{"compound": "Ca2Cu2Zn", "space_group": "Immm, no. 71", "method": "MACE-MPA-0 (machine-learned potential)", "shear modulus (Hill average) [GPa]": 20.48, "Young's modulus (Hill average) [GPa]": 52.83, "Poisson's ratio (Hill average)": 0.290, "longitudinal speed of sound in a polycrystal [km/s]": 4.020, "transverse speed of sound in a polycrystal [km/s]": 2.187, "elastic Debye temperature [K]": 262.7}
{"compound": "Ba2SnI6", "space_group": "R-3m", "system": "on the lattice of Sr2SnI6", "method": "r2SCAN+rVV10", "mean electron effective mass [m_e]": 0.42}
{"compound": "InAsS2", "space_group": "R-3m, no. 166", "method": "DFT-PBEsol", "formation energy [eV/atom]": -0.2}
{"compound": "ErZrBi", "space_group": "P4/nmm", "method": "DFT-PBEsol", "remark": "doubtful: the cells may be in different spin or electronic states, so their differences needn't come from the stated change", "density of states within about 0.2 eV of the Fermi level [states/eV per atom]": 3.022, "spin polarisation near the Fermi level [%]": -77.74, "largest spin moment on one atom [μB]": 2.429}
{"compound": "NiAg2", "space_group": "C2/m, no. 12", "system": "at 16 GPa", "method": "DFT-r2SCAN", "net magnetic moment [μB/atom]": 0.1}
{"compound": "Sr2MgAl3", "space_group": "Cm, no. 8", "method": "DFT-HSE06", "theoretical band gap [eV]": 0.0}
{"compound": "C12H12S4", "space_group": "C2/m, no. 12", "system": "at 4.5 GPa", "method": "r2SCAN+D3(BJ)", "volume [Å³/atom]": 9}
{"compound": "Ti2NbVSi4", "space_group": "Pmmm", "system": "-3% biaxial strain in the (010) plane", "method": "DFT-r2SCAN", "remark": "doubtful", "energy relative to the unstrained cell [meV/atom]": 32.18}
{"compound": "Hf2SnSSe5", "space_group": "P3m1, no. 156", "system": "+2% biaxial strain in the (0001) plane", "method": "r2SCAN+rVV10", "hole mass (harmonic mean over directions) [m_e]": 0.312}
{"compound": "B11 TiAu", "method": "HSE12", "theoretical band gap [eV]": 0.0}
{"compound": "LaMn2Sn2N", "space_group": "Cmmm, no. 65", "method": "PBEsol+DMFT", "largest lasting moment of a d shell in the paramagnet [μB]": 3.503, "largest instantaneous moment of a d shell [μB]": 3.723}
{"compound": "C5RuSe5", "space_group": "C2/c, no. 15", "system": "at 8 GPa", "method": "r2SCAN+rVV10", "volume [Å³/atom]": 18}
{"compound": "Hg2Cu2S3Te", "space_group": "Cm, no. 8", "method": "DFT (LDA)", "remark": "doubtful: it includes the strain energy of another functional's geometry", "formation energy [eV/atom]": -0.2}
{"compound": "ZnCd4Se2Te3", "space_group": "Cm, no. 8", "method": "Stillinger-Weber (force field)", "lowest optical phonon at the zone centre (negative if imaginary) [cm⁻¹]": 48.82}
{"compound": "TaAg5Zn4", "space_group": "P4/mmm", "method": "r2SCAN-L", "density of states within about 0.2 eV of the Fermi level [states/eV per atom]": 0.393}
{"compound": "WMo7", "space_group": "Fm-3m", "method": "BEEF-vdW", "formation energy [eV/atom]": 0.4}